Simulation summary

CoNi9Ga2 (P4/mmm, no. 123) was studied in r²SCAN, where its net magnetization equals 0.57 T and its spin polarization at the Fermi level equals -61 %.